DFT results

r²SCAN gives a (202̄1)-oriented surface of SrIn₂As₂ (space group P6₃/mmc) a γ_surf of 0.7 J/m^2.
r²SCAN gives the (113) surface of HfPdGe (space group P21/m) a γ_surf of 1.7 J/m^2.
r²SCAN predicts that the (11-23) surface of η-MgZn2 (space group P63/mmc) has a γ_surf of 1.0 J/m^2.
r2SCAN+U gives a (010)-oriented surface of MnGeO₃ (manganese metagermanate) (space group C2/c) a γ_surf of 0.8 J/m^2.
r²SCAN predicts that a (131)-oriented surface of YScAl (space group Cmcm) (remark: perhaps lowered by a distortion) has a γ_surf of 1.2 J/m^2.
r²SCAN gives a (12̄0)-oriented surface of Er₄Zr₃O₁₂ (space group P1̄) a γ_surf of 1.1 J/m^2.
r²SCAN gives a (201)-oriented surface of CaFe2O4-type CaCo₂O₄ (no spin) a γ_surf of 2.0 J/m^2.
r2SCAN+rVV10 gives the (010) surface of ZrSn2Se4 (space group Pbam) a γ_surf of 0.2 J/m^2.